Calculated properties

crystal; symmetry; system; functional; remark; result; expt.
tetragonal Mg2WRh3; No. 123; Ru_Rh center (next to 8 Mg and 4 Rh), 1 out of 12; BEEF-vdW; -; density of states within about 0.4 eV of the Fermi level 0.757 states/eV per atom; -
beta-RbCrCl3; C2/m; (100) surface, 12.0 Å film; HSE06; not the ground state; electron affinity 2.02 eV; -
RbYTl2I6; R3; -; r2SCAN; -; bulk modulus 12 GPa; -
rhombohedral Ga8P7As; No. 146; neutral As_Ga center (site 3 of 4), 32 atoms per supercell, pure elements as reference; r²SCAN+SOC; doubtful: it includes the strain energy of another functional's geometry; defect formation energy 1.63 eV; -
orthorhombic BaYNO; No. 29; (100) surface plane, 7.1-Å-thick slab; PBEsol; -; computed band gap 1.11 eV; -
GaAl7P7As; Cm; -; GFN1-xTB (tight binding); -; bulk modulus 69 GPa; -
LiAl5S4Se4; P-42m; -; r2SCAN; -; hole mass (harmonic mean over directions) 1.427 m_e; -
tetragonal CsO4Br; No. 141; (001) surface plane, 18.5-Å-thick slab; HSE12s; -; ionization potential 8.96 eV; -
orthorhombic La2Zn2SiGe; No. 20; -; SOGGA; -; computed band gap 0.00 eV; -
hexagonal MnNi5; No. 189; (10-10) surface plane, 11.1-Å-thick slab; PBEsol; -; work function 4.63 eV; -
tetragonal HfTa4C5; No. 87; -; r2SCAN; -; volume 11.3 Å³ per atom; -
monoclinic Ta4Ti3VFe4; No. 10; -; PET-OMat-S (machine-learned potential); -; volume 14.7 Å³ per atom; -
In2GaPSb2; I-4m2; (100) surface, 10.9 Å film; r2SCAN; -; ionization potential 4.72 eV; -
tetragonal TiV5Sb2; No. 115; neutral Sb_Ti center, 32 atoms per supercell, pure elements as reference; r2SCAN; -; defect formation energy 2.79 eV; -
tetragonal MgCd6ZnSe8; No. 111; Te_Se center (next to 3 Cd and 1 Mg), 1 out of 16; MACE-MPA-0 (machine-learned potential); -; substitution energy 0.51 eV; -
monoclinic VAu; No. 11; (100) surface plane, 8.2-Å-thick slab; HSE06; -; work function 4.45 eV; -
NiV2O6; Amm2; (010) surface, 5.3 Å film; HSE06; -; largest spin moment on one atom 1.653 μB; -
orthorhombic Hg6Zn5CdSe4Te8; No. 42; -; r2SCAN; -; "density 6.803 g/cm³; mean distance to the nearest neighbour 2.658 Å; lattice constant a 8.809 Å; lattice constant b 8.837 Å; lattice constant c 37.37 Å; mean distance from Zn to its 4 nearest neighbours 2.576 Å"; -
hexagonal LaRhGa; No. 194; (11-20) surface plane, 4.4-Å-thick slab; HSE06; doubtful: it includes the strain energy of another functional's geometry; surface energy 1.00 J/m²; -
monoclinic HfTaNiSi2; No. 12; (010) surface plane, 7.6-Å-thick slab; HSE06; -; computed band gap 0.00 eV; -
monoclinic Cd6SSe4Te; No. 5; (100) surface plane, 6.5-Å-thick slab; PBEsol; -; electron affinity 4.09 eV; -
alpha′-Ga2S3; No. 9; Sb_S center (site 1 of 3), 1 out of 24; HSE06; -; "computed widest gap near the Fermi level 1.207 eV; computed gap between filled and empty levels 1.077 eV; net spin moment of the cell 1 μB; largest spin moment on one atom 0.336 μB"; undoped Ga2S3 (Cc): band gap = 3.2 eV
LiNbTe2; P63/mmc; Zr substituting for Nb, 1 in 8; LDA; doubtful: it includes the strain energy of another functional's geometry; substitution energy -1.18 eV; -
ScInTe3; Cmc21; sheet, 1 layer; HSE03; -; ionization potential 5.55 eV; -
tetragonal Ta2Pd3; No. 139; Nb_Ta center, 1 out of 10; PBEsol; -; substitution energy -0.01 eV; -
monoclinic Hg2SiGeS2; No. 7; -; MS-B86bl; -; energy of formation -0.03 eV per atom; -
Ta3Nb8; C2/m; neutral Nb vacancy (next to 4 Nb and 4 Ta), 33-atom cell, Ta-rich; r2SCAN; -; defect formation energy 3.02 eV; -
scheelite-type CaMoO4; -; (001) surface plane, 8.5-Å-thick slab; WC; -; ionization potential 7.39 eV; -
monoclinic Li6AsPS2Se6; No. 8; -; r2SCAN; -; energy of formation -0.92 eV per atom; -
LaNi2In; Pmma; Hg substituting for In, 1 in 8; PBEsol; -; substitution energy 0.07 eV; -
rhombohedral Ir2CoAl4; No. 166; -; HSE06; doubtful: it includes the strain energy of another functional's geometry; energy of formation -0.80 eV per atom; -
cubic Sr2CoTaO6; No. 225; Mn_Co center, 1 out of 4; HSE06; doubtful: the cells may be in different spin or electronic states, so their differences needn't come from the stated change; computed gap between filled and empty levels 0.000 eV; -